Computed values

Formula & Space group & System & Functional & Remark & Result & measured \\
\hline
Ba3O5Sn & I4/mcm, No. 140 & - & r2SCAN meta-GGA & has imaginary modes & high-frequency dielectric constant ε∞ 3.86; n 1.96; birefringence magnitude 0.008; reflectivity below the band gap 0.106; electronic polarizability 19.4 Å³ per formula unit; wavenumber of the highest-lying longitudinal polar phonon 714 cm-1 & - \\
Ba2CuO6Ta & Fm-3m, No. 225 & T/K = 300 & r2SCAN meta-GGA & - & percentage ratio of third-order to harmonic forces under classical thermal sampling 17; percentage contribution of four-phonon processes to the scattering of heat-carrying phonons 5; percent of lattice heat conduction due to interband phonon tunneling 4 & - \\
AgLuSi & P-62m, No. 189 & - & HSE06 + SOC & - & a-axis electrical conductivity per relaxation time σ/τ of the undoped material at 300 K 27 ×10¹⁸ per Ω m s; a-axis electrical conductivity per relaxation time σ/τ of the undoped material at 600 K 28 ×10¹⁸ per Ω m s; a-axis electrical conductivity per relaxation time σ/τ of the undoped material at 900 K 31 ×10¹⁸ per Ω m s; intrinsic c-axis conductivity normalised by the relaxation time τ at 300 K 80 ×10¹⁸ per Ω m s; intrinsic c-axis conductivity normalised by the relaxation time τ at 600 K 86 ×10¹⁸ per Ω m s; intrinsic c-axis conductivity normalised by the relaxation time τ at 900 K 94 ×10¹⁸ per Ω m s & - \\
marcasite-type NiSe2 & Pnnm, No. 58 & T/K = 600 & r2SCAN meta-GGA & - & κL ∥ a (within one 100 nm grain) 3.6 W/m-K; lattice thermal conductivity along the b axis within a single 100 nm grain 3.9 W/m-K; c-axis lattice thermal conductivity of a single 100 nm grain 4.6 W/m-K & - \\
S4SnSr2 & Ama2, No. 40 & - & r2SCAN+rVV10 and r2SCAN & signs depend on the cell's orientation & piezoelectric constant d15 -33.0 pC/N; piezoelectric constant d24 9.2 pC/N; piezoelectric constant d31 -10.3 pC/N; piezoelectric constant d32 1.9 pC/N; piezoelectric constant d33 7.0 pC/N & - \\
Ga2InTe3 & C2/m, No. 12 & - & r2SCAN+rVV10 and r2SCAN & - & frequency of the strongest IR mode 170 cm-1; maximum IR mode intensity 140 km/mol; summed IR intensity ΣI_IR 644 km/mol; wavenumber of the highest-lying longitudinal polar phonon 242 cm-1 & - \\
2H delafossite AgInO2 & - & - & HSE06 + SOC & - & a-axis electrical conductivity per relaxation time σ/τ of the undoped material at 900 K 0.00063 ×10¹⁸ per Ω m s; intrinsic c-axis conductivity normalised by the relaxation time τ at 900 K 0.00078 ×10¹⁸ per Ω m s & - \\
Cd2HgO3 & Imm2, No. 44 & - & r2SCAN + SOC & The undoped crystal's own electrons and holes change the coefficient by 10 μV/K or more up to 10²⁰ per cm³ at 300 K, up to 10²⁰ at 600 K and up to 10²¹ at 900 K, and the second set's often at heavier doping and lower temperature too. Those values, of which some even have their sign reversed, hang on the gap, and on giving electrons and holes the same relaxation time. r2SCAN usually makes a gap too narrow. HSE06 gives these bands a gap of 0.29 eV & intrinsic c-axis conductivity normalised by the relaxation time τ at 300 K 0.83 ×10¹⁸ per Ω m s; intrinsic c-axis conductivity normalised by the relaxation time τ at 600 K 3.4 ×10¹⁸ per Ω m s; intrinsic c-axis conductivity normalised by the relaxation time τ at 900 K 6.6 ×10¹⁸ per Ω m s & - \\
Al2B2CaO7 & R-3c, No. 167 & negative charge carriers (e⁻) & r2SCAN + SOC & - & Seebeck coefficient α for a doping density of 1e+18/cm³ at 600 K -504 μV K⁻¹; Seebeck coefficient α for a doping density of 1e+19/cm³ at 600 K -308 μV K⁻¹; Seebeck coefficient α for a doping density of 1e+20/cm³ at 600 K -129 μV K⁻¹ & - \\
Tm2MgSe4 & Fd-3m & at 300 K & r2SCAN+rVV10 & - & wavenumber below which modes carry 50% of the heat in a polycrystal with 100 nm grains 44 cm-1; wavenumber below which modes carry 90% of the heat in a polycrystal with 100 nm grains 118 cm-1 & - \\
W2Zr & Fd-3m, No. 227 & - & PBEsol + SOC & - & electron–phonon coupling constant λ 0.22; share of the total EPC constant due to the three lowest-frequency phonon branches 18 %; superconducting transition temperature 0.00 K; Tc^aniso 0.00 K; γ (with electron-phonon mass enhancement) 4.1 mJ/(K² mol of formula units); total DOS at the Fermi level (both spins) 0.47 per eV per atom & superconducting temperature = 2.16 K \\
AsBa2Ca2OSb & I4mm, No. 107 & T/K = 300 & r2SCAN+rVV10 & - & percentage ratio of third-order to harmonic forces under classical thermal sampling 16; percentage contribution of four-phonon processes to the scattering of heat-carrying phonons 9; percent of lattice heat conduction due to interband phonon tunneling 3 & - \\
AlIn3N4 & Cm, No. 8 & Al(2p) photoemission peak, reference: aluminium, in space group 225 & r2SCAN meta-GGA & - & binding energy relative to the valence band maximum 72.23 eV; chemical shift of the core level -0.47 eV; core-level binding energy shift due to initial-state effects -1.95 eV; final-state part of the XPS binding energy shift 1.48 eV & - \\
N2STe2Y4 & C2/m, No. 12 & - & r2SCAN meta-GGA & - & volume per atom 24.3 Å³ per atom & - \\
Ca2Zn6Ge3 & P-62m & - & r2SCAN meta-GGA & - & temperature coefficient of resistivity at 300 K 0.35 % per K; resistivity ρ at T = 77 K 11 micro-ohm cm; 300 K resistivity of a 8 nm line along the most conductive of the three axes 42 micro-ohm cm; electronic mean free path λ at T = 300 K weighted by contribution to the current 6.0 nm; Drude lifetime τD at T = 300 K 9.0 fs; Wiedemann–Franz electronic thermal conductivity at 300 K 13 W/m-K & - \\
BaTiSi3O9 & P-6c2 & - & r2SCAN meta-GGA & signs depend on the cell's orientation & r22 Pockels coefficient -2.07 pm/V & - \\